Calculated properties

V2Te3 (C2/m)
functional: r2SCAN+rVV10
calculated band gap: 0.00 eV